DFT results

## tetragonal KCmS₄ (space group P4/nbm)
DFT (r2SCAN) results
mean atoms-in-molecules (AIM) charge on K: 0.83 e
⟨q_Bader⟩(Cm): 1.83 e
mean atoms-in-molecules (AIM) charge on S: -0.66 e

## monoclinic GaSbS₃ (space group P2₁/c)
r2SCAN+rVV10 results
calculated smallest direct gap: 2.18 eV
calculated SOC-corrected band gap: 2.12 eV

## orthorhombic CuTlTeSe₃ (space group Cmcm)
r2SCAN+rVV10 results
first-neighbor distance r(Cu–Se): 2.42 Å
first-neighbor distance r(Te–Se): 2.80 Å
first-neighbor distance r(Tl–Cu): 3.18 Å

## orthorhombic Ag₂NO₃Cl (space group Pnma)
hybrid DFT (HSE06) results
calculated smallest direct gap: 3.65 eV
calculated SOC-corrected band gap: 3.22 eV

## cubic Bi₂Y₂O₇ (space group Fd3̄m)
DFT (r2SCAN) results
density of states at the Fermi level: 0.55 per eV per atom

## rhombohedral Bi₂AcTlO₆ (space group R3)
r2SCAN shifted to the HSE06 gap results
ordinary-ray index of refraction at a wavelength of 589 nm: 2.49
nc(589 nm): 2.37

## orthorhombic Zn₃Ca₂Ge (space group Fmmm)
DFT (r2SCAN) results
L*: 82
colour parameter a*: -2
b* coordinate in CIELAB colour space: 10
metric chroma C*ab: 11

## hexagonal Bi₅MnCe₃ (space group P6₃/mcm)
r2SCAN+rVV10 results
number of electrons in occupied 5d states per Ce atom: 2.2
number of electrons in occupied 4f states per Ce atom: 1.2
occupied Ce 4f band center relative to the Fermi level: -0.41 eV
number of electrons in occupied 3d states per Mn atom: 5.5
occupied Mn 3d band center relative to the Fermi level: -3.41 eV
number of electrons in occupied 6s states per Bi atom: 1.7

## Fr2RbScCl6 (space group Fm-3m)
hybrid DFT (HSE06) results
calculated band gap: 5.74 eV

## tetragonal Mg₅Sc₂Li (space group I4/mmm)
DFT (r2SCAN) results
Li-site Vzz: 0.03 ×10²¹ V/m²
Sc-site Vzz: -0.94 ×10²¹ V/m²
EFG asymmetry parameter η at the Sc site: 0.00
Sc quadrupolar coupling magnitude: 4.99 MHz
highest zero-field quadrupole resonance frequency of the Sc nuclei: 1.07 MHz

## hexagonal GaZr₄C₂S (space group P6̄m2)
DFT (r2SCAN) results
⟨V_Bader⟩(Zr): 13.4 Å³
⟨V_Bader⟩(Ga): 25.6 Å³
⟨V_Bader⟩(C): 14.9 Å³
⟨V_Bader⟩(S): 21.0 Å³

## PdIn (space group P213)
DFT (r2SCAN) results
bare conduction-electron plasma energy Ep: 5.39 eV
lowest plasmon energy: 11.63 eV
plasmonic quality factor −ε1/ε2 at 633 nm: 0.42
fraction of incident sunlight absorbed by an opaque specimen: 37 %
T_vis of a 10 nm film: 25 %
mean imaginary dielectric constant ε₂ due to interband transitions at wavelengths of 800 to 2500 nm: 28